Formula & Method & Remark & Thermochemical threshold energy at 0 K [eV] \\
\hline
gas-phase dissociative ionization e⁻ + Ti(C5Me5)H3 → TiH3⁺ (rearranged) + C5Me5 + 2 e⁻ & PBE0-D3(BJ)//ωB97X-D3(BJ) & not checked against measurements & 10.87 \\